Simulation summary

[DFT-PBEsol] Pt–AlP–GaP(110) heterostructure with 2 atomic planes of AlP: decimal logarithm of the density of states at the middle of the band gap = 13.65 per eV and cm², work of separation W_sep = 2.02 J m-2
[DFT-PBEsol] Pt/ZnS stack on (110) germanium (ZnS thickness: 2 atomic layers): decimal logarithm of the density of states at the middle of the band gap = 13.63 per eV and cm², work of separation W_sep = 1.00 J m-2
[DFT-PBEsol] Al/GaP stack on (110) silicon (GaP thickness: 2 atomic layers): decimal logarithm of the density of states at the middle of the band gap = 13.68 per eV and cm², work of separation W_sep = 1.92 J m-2